LAK on r2SCAN geometries run on a-GaZnO (Ga:Zn = 1:5), Zn atom (bonded to 3 O at 1.82 to 1.93 Å), no defects, quench #2 (remark: such values missed their lab check; a learned potential made the glass) finished: ⁶⁷Zn quadrupolar coupling constant C_Q = 54.5 MHz
LAK on r2SCAN geometries run on a-InZnO (In:Zn = 1:5), Zn atom (bonded to 4 O; 2.58 Å from the defect) at interstitial H (charge -1; as a hydroxyl; nearest metals Zn at 2.4 Å, Zn at 2.4 Å, Zn at 2.6 Å, Zn at 2.8 Å and Zn at 2.9 Å) (remark: such values missed their lab check; a learned potential made the glass; it may ionize in a larger cell; metals trap two of the electrons, and in HSE06 such forms are almost never as stable as charge +1; includes a lasting rearrangement of the glass) finished: ⁶⁷Zn quadrupolar coupling constant C_Q = 25.3 MHz
HSE06 on r2SCAN geometries run on InGaZnO4 (amorphous, low density, 4.75 g/cm³), Zn atom (bonded to 4 O; 3.84 Å from the defect) at an O vacancy (charge 0; the missing O was bonded to 1 In and 2 Ga; nearest metals In at 1.6 Å, Ga at 1.6 Å, Ga at 2.5 Å, Ga at 3.3 Å and Ga at 3.6 Å) (remark: such values missed their lab check; a learned potential made the glass; includes a lasting rearrangement of the glass) finished: ⁶⁷Zn quadrupolar coupling constant C_Q = 32.3 MHz
HSE06 on r2SCAN geometries run on amorphous oxide with a metal composition of In:Ga:Zn = 1:3:6, Zn atom (bonded to 4 O; to 5 O without the defect; 3.60 Å from the defect) at interstitial H (charge -1; as a hydroxyl; nearest metals Zn at 2.4 Å, Zn at 2.7 Å, In at 2.7 Å, In at 2.7 Å and In at 2.8 Å) (remark: such values missed their lab check; a learned potential made the glass; metals trap two of the electrons, and in HSE06 such forms are almost never as stable as charge +1; includes a lasting rearrangement of the glass) finished: ⁶⁷Zn quadrupolar coupling constant C_Q = 55.2 MHz
HSE06 on r2SCAN geometries run on amorphous oxide with a metal composition of In:Ga:Zn = 4:2:3, Zn atom (bonded to 4 O at 1.89 to 2.07 Å), no defects, quench #3 (remark: such values missed their lab check; a learned potential made the glass) finished: ⁶⁷Zn quadrupolar coupling constant C_Q = -22.6 MHz
r2SCAN with semicore states run on amorphous In-Zn oxide (In:Zn = 1:1), Zn atom (bonded to 4 O at 1.98 to 2.04 Å), defect-free, quenched sample 3 (remark: such values missed their lab check; a learned potential made the glass; the sign means little, as η is near 1) finished: ⁶⁷Zn quadrupolar coupling constant C_Q = 18.4 MHz
r2SCAN run on amorphous In-Zn oxide (In:Zn = 1:3), Zn atom (bonded to 4 O; 3.19 Å from the defect) at an O vacancy holding two H (charge +2; as one H on metal and a hydroxyl; the missing O was bonded to 1 In and 3 Zn; nearest metals Zn at 1.9 Å, Zn at 1.9 Å, In at 2.4 Å, Zn at 2.5 Å and Zn at 3.0 Å) (remark: such values missed their lab check; a learned potential made the glass) finished: ⁶⁷Zn quadrupolar coupling constant C_Q = -23.8 MHz, electric field gradient asymmetry parameter = 0.17
r2SCAN with semicore states run on amorphous oxide with a metal composition of In:Ga:Zn = 1:1:2, Zn atom (bonded to 5 O at 2.01 to 2.40 Å), no defects, quench #2 (remark: such values missed their lab check; a learned potential made the glass) finished: ⁶⁷Zn quadrupolar coupling constant C_Q = 6.7 MHz
HSE06 on r2SCAN geometries run on amorphous In-Ga-Zn oxide (In:Ga:Zn = 1:1:4), Zn atom (with a share of the trapped electrons; neighbours O at 1.96, 2.09 and 2.19 Å; nearest metal Ga at 2.57 Å; 1.72 Å from the defect) at an O vacancy (charge 0; the missing O was bonded to 1 In, 1 Ga and 2 Zn; nearest metals Ga at 1.6 Å, Zn at 1.7 Å, In at 2.4 Å, Zn at 2.6 Å and Zn at 3.3 Å) (remark: such values missed their lab check; a learned potential made the glass) finished: ⁶⁷Zn quadrupolar coupling constant C_Q = -24.8 MHz, electric field gradient asymmetry parameter = 0.68
LAK on r2SCAN geometries run on amorphous oxide with a metal composition of In:Ga:Zn = 2:1:2, Zn atom (bonded to 4 O at 1.91 to 2.03 Å), no defects, quench #3 (remark: such values missed their lab check; a learned potential made the glass) finished: ⁶⁷Zn quadrupolar coupling constant C_Q = 8.4 MHz
r2SCAN run on amorphous oxide with a metal composition of In:Ga:Zn = 4:1:1, Zn atom (neighbours O at 1.90, 1.97 and 2.01 Å; H at 1.65 Å; nearest metal Ga at 2.89 Å; 1.65 Å from the defect) at interstitial H (charge -1; as H on metal; nearest metals Zn at 1.7 Å, Ga at 1.7 Å, Zn at 2.3 Å, Zn at 2.7 Å and Ga at 3.1 Å) (remark: such values missed their lab check; a learned potential made the glass; usually not the lowest form at this charge) finished: ⁶⁷Zn quadrupolar coupling constant C_Q = -18.2 MHz, electric field gradient asymmetry parameter = 0.69
LAK on r2SCAN geometries run on amorphous In-Ga-Zn oxide (In:Ga:Zn = 3:2:1), Zn atom (bonded to 4 O; 3.43 Å from the defect) at an O vacancy holding two H (charge +2; as one H on metal and a hydroxyl; the missing O was bonded to 2 In, 1 Ga and 1 Zn; nearest metals Ga at 1.9 Å, Zn at 2.4 Å, In at 2.7 Å, In at 3.0 Å and In at 3.7 Å) (remark: such values missed their lab check; a learned potential made the glass) finished: ⁶⁷Zn quadrupolar coupling constant C_Q = 34.2 MHz